First-principles data

Within PET-OMat-S (machine-learned potential), Cd4ZnSe2Te3 (R3m, rhombohedral) is found to have a G_Hill of 14.54 GPa, a VRH-averaged elastic modulus E of 38.70 GPa, an elastic stiffness constant C11 of 58.37 GPa, an elastic stiffness constant C12 of 27.45 GPa, an elastic stiffness constant C13 of 25.45 GPa and an elastic stiffness constant C33 of 70.67 GPa.

Within MACE-MPA-0+D3(BJ) (machine-learned potential), Mg2Zn2SnGeO8 (C2/m) is found to have a G_Hill of 68.49 GPa, a VRH-averaged elastic modulus E of 177.9 GPa, a highest Γ-point phonon frequency of the simulation cell of 640.9 cm⁻¹, a MgZnSnO4–MgZnGeO4 mixing energy (Imma endmembers as reference) of 8.105 meV per atom, a νH of 0.299 and a polycrystalline longitudinal elastic wave velocity vl of 6.699 km/s.

Within rVV10, Ga2TeS (C2/m, monoclinic) is found to have a G_Hill of 14.59 GPa, a VRH-averaged elastic modulus E of 37.23 GPa, a highest Γ-point phonon frequency of the simulation cell of 307.7 cm⁻¹ and a νH of 0.276.

Within PET-MAD-S 1.6 (machine-learned potential), Cd2Zn3Se2Te3 (R3m, rhombohedral) is found to have a G_Hill of 20.13 GPa, a VRH-averaged elastic modulus E of 52.68 GPa, an elastic stiffness constant C11 of 75.16 GPa, an elastic stiffness constant C12 of 30.90 GPa, an elastic stiffness constant C13 of 28.10 GPa and an elastic stiffness constant C33 of 89.63 GPa.

Within PET-OMAD-S (machine-learned potential), beta-bismuth orthoarsenate is found to have a G_Hill of 43.95 GPa, a VRH-averaged elastic modulus E of 118.7 GPa, an elastic stiffness constant C11 of 201.4 GPa, an elastic stiffness constant C12 of 128.6 GPa, an elastic stiffness constant C13 of 92.07 GPa and an elastic stiffness constant C33 of 173.6 GPa.

Within SevenNet-l3i5+D3(BJ) (machine-learned potential), BaCa3S4 (P4/mmm, tetragonal) is found to have a G_Hill of 29.50 GPa, a VRH-averaged elastic modulus E of 74.33 GPa, an elastic stiffness constant C11 of 86.96 GPa, an elastic stiffness constant C12 of 45.22 GPa, an elastic stiffness constant C13 of 20.61 GPa and an elastic stiffness constant C33 of 118.1 GPa.

Within DFT (PBEsol), ScNbO4 (scandium orthoniobate) (C2/m, monoclinic) is found to have a G_Hill of 51.72 GPa, a VRH-averaged elastic modulus E of 140.4 GPa, a νH of 0.357, a polycrystalline longitudinal elastic wave velocity vl of 7.524 km/s and a transverse sound velocity vt of the polycrystalline aggregate of 3.545 km/s.

Within SevenNet-l3i5 (machine-learned potential), Dy2AsO2 (I4/mmm, tetragonal) is found to have a G_Hill of 27.64 GPa, a VRH-averaged elastic modulus E of 73.25 GPa, an elastic stiffness constant C11 of 150.1 GPa, an elastic stiffness constant C12 of 86.00 GPa, an elastic stiffness constant C13 of 15.67 GPa and an elastic stiffness constant C33 of 118.9 GPa.

BaTiV2O8 (P-3m1, trigonal) was studied in DFT (PBEsol), where its G_Hill equals 33.60 GPa, its VRH-averaged elastic modulus E equals 87.90 GPa, its elastic stiffness constant C11 equals 149.9 GPa, its elastic stiffness constant C12 equals 76.88 GPa and its elastic stiffness constant C13 equals 39.81 GPa.

Within DFT (PBEsol), Li2GaVO4 (I-4) is found to have a G_Hill of 34.42 GPa, a VRH-averaged elastic modulus E of 91.24 GPa, an elastic stiffness constant C11 of 100.4 GPa, an elastic stiffness constant C12 of 72.41 GPa, an elastic stiffness constant C13 of 79.51 GPa and an elastic stiffness constant C33 of 132.0 GPa.

Within PET-OMat-S (machine-learned potential), Mn4Ni4BiSb3 (P-43m, cubic) is found to have a G_Hill of 47.65 GPa, a VRH-averaged elastic modulus E of 122.4 GPa, an elastic stiffness constant C11 of 151.5 GPa, an elastic stiffness constant C12 of 66.13 GPa, an elastic stiffness constant C44 of 51.30 GPa and a νH of 0.284.

Within MACE-MPA-0 (machine-learned potential), NbNiCu2 (P4mm, tetragonal) (remark: doubtful: it relaxed to a cell whose proportions differ from the given one's by over 8%) is found to have a G_Hill of 49.47 GPa, a VRH-averaged elastic modulus E of 133.7 GPa, an elastic stiffness constant C11 of 198.2 GPa, an elastic stiffness constant C12 of 109.9 GPa, an elastic stiffness constant C13 of 136.8 GPa and an elastic stiffness constant C33 of 187.6 GPa.

Within MACE-MPA-0 (machine-learned potential), ZnCo3Ge2 (P6/mmm, hexagonal) is found to have a G_Hill of 74.72 GPa, a VRH-averaged elastic modulus E of 192.0 GPa, an elastic stiffness constant C11 of 244.7 GPa, an elastic stiffness constant C12 of 105.1 GPa, an elastic stiffness constant C13 of 85.37 GPa and an elastic stiffness constant C33 of 298.8 GPa.

Within MACE-MPA-0 (machine-learned potential), Ta8Ge3C (P422, tetragonal) is found to have a G_Hill of 92.46 GPa, a VRH-averaged elastic modulus E of 243.6 GPa, an elastic stiffness constant C11 of 384.7 GPa, an elastic stiffness constant C12 of 183.8 GPa, an elastic stiffness constant C13 of 171.1 GPa and an elastic stiffness constant C33 of 242.7 GPa.

Within PET-MAD-S 1.6 (machine-learned potential), PtGeTe (Pmn21, orthorhombic) is found to have a G_Hill of 51.39 GPa, a VRH-averaged elastic modulus E of 132.9 GPa, a νH of 0.293, a polycrystalline longitudinal elastic wave velocity vl of 4.171 km/s, a transverse sound velocity vt of the polycrystalline aggregate of 2.256 km/s and a θD from elastic constants of 268.9 K.

Within PET-MAD-S 1.6+D3(BJ) (machine-learned potential), LaCuO2 (P63/mmc, hexagonal) is found to have a G_Hill of 26.27 GPa, a VRH-averaged elastic modulus E of 72.82 GPa, an elastic stiffness constant C11 of 158.4 GPa, an elastic stiffness constant C12 of 68.76 GPa, an elastic stiffness constant C13 of 80.17 GPa and an elastic stiffness constant C33 of 190.2 GPa.

Within PET-OMat-S (machine-learned potential), MgPt2Ga (I4/mmm, tetragonal) is found to have a G_Hill of 55.45 GPa, a VRH-averaged elastic modulus E of 148.0 GPa, an elastic stiffness constant C11 of 195.5 GPa, an elastic stiffness constant C12 of 142.4 GPa, an elastic stiffness constant C13 of 116.0 GPa and an elastic stiffness constant C33 of 204.4 GPa.

BaSrBiBr (R-3m, rhombohedral) was studied in PET-MAD-S 1.6 (machine-learned potential), where its G_Hill equals 11.70 GPa, its VRH-averaged elastic modulus E equals 30.33 GPa, its elastic stiffness constant C11 equals 40.39 GPa, its elastic stiffness constant C12 equals 21.55 GPa, its elastic stiffness constant C13 equals 17.54 GPa and its elastic stiffness constant C33 equals 32.48 GPa.

Within SevenNet-0 (machine-learned potential), PtCu2In (I-4m2, tetragonal) is found to have a G_Hill of 25.76 GPa, a VRH-averaged elastic modulus E of 72.63 GPa, an elastic stiffness constant C11 of 160.8 GPa, an elastic stiffness constant C12 of 119.8 GPa, an elastic stiffness constant C13 of 122.7 GPa and an elastic stiffness constant C33 of 158.5 GPa.

CaMg2PAs (P3m1, trigonal) was studied in vdW-DF3-opt1, where its G_Hill equals 41.39 GPa, its VRH-averaged elastic modulus E equals 100.1 GPa, its elastic stiffness constant C11 equals 115.7 GPa, its elastic stiffness constant C12 equals 37.95 GPa and its elastic stiffness constant C13 equals 29.02 GPa.

Within PET-OMAD-S (machine-learned potential), LuScB2O6 (R-3, rhombohedral) is found to have a G_Hill of 49.93 GPa, a VRH-averaged elastic modulus E of 133.1 GPa, a highest Γ-point phonon frequency of the simulation cell of 1199 cm⁻¹, a LuBO3–ScBO3 mixing energy (R-3c endmembers as reference) of -2.154 meV per atom, a νH of 0.333 and a polycrystalline longitudinal elastic wave velocity vl of 6.176 km/s.

Within PET-OMAD-S (machine-learned potential), SnPbGe7Si (Cm, monoclinic) is found to have a G_Hill of 29.16 GPa, a VRH-averaged elastic modulus E of 74.51 GPa, a highest Γ-point phonon frequency of the simulation cell of 348.8 cm⁻¹, a Sn2Ge7Si–Pb2Ge7Si mixing energy (Imm2 endmembers as reference) of 0.816 meV per atom, a νH of 0.277 and a polycrystalline longitudinal elastic wave velocity vl of 4.078 km/s.

Mn2Co (P-3m1, trigonal) was studied in DFT (r2SCAN) (remark: doubtful), where its G_Hill equals 65.61 GPa, its VRH-averaged elastic modulus E equals 164.0 GPa, its elastic stiffness constant C11 equals 231.2 GPa, its elastic stiffness constant C12 equals 91.84 GPa, its elastic stiffness constant C13 equals 43.21 GPa and its elastic stiffness constant C33 equals 183.7 GPa.

Hg5SSeTe3 (Cm, monoclinic) was studied in SevenNet-0 (machine-learned potential), where its G_Hill equals 8.07 GPa, its VRH-averaged elastic modulus E equals 22.47 GPa, its highest Γ-point phonon frequency of the simulation cell equals 211.4 cm⁻¹, its νH equals 0.393, its polycrystalline longitudinal elastic wave velocity vl equals 2.482 km/s and its transverse sound velocity vt of the polycrystalline aggregate equals 1.044 km/s.

IrGaS (Pmn21, orthorhombic) was studied in MACE-MPA-0 (machine-learned potential), where its G_Hill equals 38.56 GPa, its VRH-averaged elastic modulus E equals 101.8 GPa, its νH equals 0.321, its polycrystalline longitudinal elastic wave velocity vl equals 3.888 km/s, its transverse sound velocity vt of the polycrystalline aggregate equals 1.999 km/s and its θD from elastic constants equals 259.9 K.

SrCaGe (F-43m, cubic) was studied in PET-OMat-S (machine-learned potential), where its G_Hill equals 18.73 GPa, its VRH-averaged elastic modulus E equals 46.84 GPa, its elastic stiffness constant C11 equals 70.47 GPa, its elastic stiffness constant C12 equals 11.66 GPa, its elastic stiffness constant C44 equals 13.74 GPa and its νH equals 0.250.

Within EAM (force field), Pd5Ni (P4/mmm, tetragonal) is found to have a G_Hill of 49.39 GPa, a VRH-averaged elastic modulus E of 135.8 GPa, an elastic stiffness constant C11 of 263.8 GPa, an elastic stiffness constant C12 of 121.7 GPa, an elastic stiffness constant C13 of 162.9 GPa and an elastic stiffness constant C33 of 209.4 GPa.

Within MACE-MPA-0 (machine-learned potential), Sr2CdO2Br2 (C2/m, monoclinic) is found to have a G_Hill of 16.79 GPa, a VRH-averaged elastic modulus E of 44.01 GPa, a νH of 0.310, a polycrystalline longitudinal elastic wave velocity vl of 3.599 km/s, a transverse sound velocity vt of the polycrystalline aggregate of 1.887 km/s and a θD from elastic constants of 217.5 K.

Ba3Zr2PbO9 (P-3m1, trigonal) was studied in MACE-MPA-0 (machine-learned potential), where its G_Hill equals 71.85 GPa, its VRH-averaged elastic modulus E equals 182.5 GPa, its elastic stiffness constant C11 equals 225.9 GPa, its elastic stiffness constant C12 equals 83.29 GPa, its elastic stiffness constant C13 equals 87.96 GPa and its elastic stiffness constant C33 equals 221.3 GPa.

SbNO (I212121, orthorhombic) was studied in DFT (PBEsol), where its G_Hill equals 9.76 GPa, its VRH-averaged elastic modulus E equals 25.33 GPa, its νH equals 0.297, its polycrystalline longitudinal elastic wave velocity vl equals 2.829 km/s and its transverse sound velocity vt of the polycrystalline aggregate equals 1.521 km/s.

Li4CaAs2 (R-3m, rhombohedral) was studied in PET-OMat-S+D3(BJ) (machine-learned potential), where its G_Hill equals 42.02 GPa, its VRH-averaged elastic modulus E equals 96.05 GPa, its elastic stiffness constant C11 equals 112.3 GPa, its elastic stiffness constant C12 equals 14.67 GPa, its elastic stiffness constant C13 equals 14.16 GPa and its elastic stiffness constant C33 equals 94.25 GPa.

W6PtAg (Pm-3, cubic) was studied in PET-OMAD-S (machine-learned potential), where its G_Hill equals 79.92 GPa, its VRH-averaged elastic modulus E equals 219.3 GPa, its elastic stiffness constant C11 equals 525.7 GPa, its elastic stiffness constant C12 equals 166.1 GPa, its elastic stiffness constant C44 equals 43.17 GPa and its νH equals 0.372.